trigonal Ge2SbAlTe5 in P3m1 by rVV10 → density 5.662 g cm⁻³, average nearest-neighbor distance 2.913 angstrom, a 4.225 angstrom, c 35.37 angstrom, mean bond length between the Al site and its 3 nearest neighbours 2.783 angstrom
orthorhombic AgInCu in Imm2 by DFT-PBEsol → density 9.623 g cm⁻³, average nearest-neighbor distance 2.715 angstrom, a 3.250 angstrom, mean bond length between the Cu site and its 12 nearest neighbours 2.888 angstrom
cubic Sr2ZrPbO6 in Fm-3m by DFT-PBEsol → density 6.541 g cm⁻³, average nearest-neighbor distance 2.234 angstrom, a 8.332 angstrom, mean bond length between the Sr site and its 12 nearest neighbours 2.946 angstrom
tetragonal NbWFe2Ga4Ge4 in I-42m by DFT (LDA) (remark: not the ground state) → density 8.665 g cm⁻³, average nearest-neighbor distance 2.505 angstrom, a 5.556 angstrom, c 11.89 angstrom, mean bond length between the Nb site and its 12 nearest neighbours 2.680 angstrom
SbBN2 in P-6m2 by rev-vdW-DF2 → density 5.502 g cm⁻³, average nearest-neighbor distance 1.940 angstrom, a 3.360 angstrom, c 4.958 angstrom, mean bond length between the Sb site and its 3 nearest neighbours 1.940 angstrom
L12 NbZn3 by DFT-PBEsol → density 8.212 g cm⁻³, average nearest-neighbor distance 2.744 angstrom, a 3.881 angstrom, mean bond length between the Nb site and its 12 nearest neighbours 2.744 angstrom [measured: a = 3.932 Å (Cu3Au type)]
monoclinic Ge2Sc2Se2Te3 in Cm by DFT-PBEsol → density 5.533 g cm⁻³, average nearest-neighbor distance 2.716 angstrom, a 12.75 angstrom, lattice constant b 5.684 angstrom, c 8.994 angstrom, conventional-cell β 134.4 degrees
Cu3Au-type TiPt3, biaxial ε∥ = +1.2%, (001) plane by DFT (r2SCAN) → density 17.20 g cm⁻³, average nearest-neighbor distance 2.774 angstrom, distance from titanium to the closest atom in its first coordination shell 2.774 angstrom, longest center-to-vertex distance in the Ti coordination polyhedron 2.808 angstrom, ε⊥ (normal to the (001) plane) -1.290 %